Simulation summary

crystal & space group & functional & result \\
\hline
Ca2YPtO6 & P21/c & DFT-r2SCAN & magnetisation 0.091 T; spin polarisation at Fermi level -98 % \\
titanium telluride (TiTe3) & #63 & r²SCAN+rVV10 & mean Bader basin volume (Ti) 11.2 Å³; mean Bader basin volume (Te) 33.1 Å³ \\
silver indium aluminum selenide (AgInAlSe4) & #82 & DFT-HSE06 & sizes of the largest moments within atomic spheres (Se) 0.13 μB; sizes of the largest moments within atomic spheres (Ag) 0.12 μB \\
Sr2Cu3Ga2 intermetallic & #12 & DFT-r2SCAN & absorption of a small sphere in water (400 to 700 nm) 24 μm²/μm³; absorption of a small sphere in water (700 to 1350 nm) 5.8 μm²/μm³ \\